Calculated properties

Q: What does r2SCAN+rVV10 give for the reaction SbH* → Sb* + H* (decomposition of an adsorbed fragment; the group's H moves to a surface Ge atom that is two bonds from its site) bridging the two atoms of one dimer (Ge and Ge) on otherwise clean Si(001)-2×1, with its top layer of Ge (2.36 nm² cell) (remark: the path was followed in a higher electronic state)?
A: The Δμ⊥ of the cell (outward), products adsorbed relative to the surface before the step is 0.01 e Å.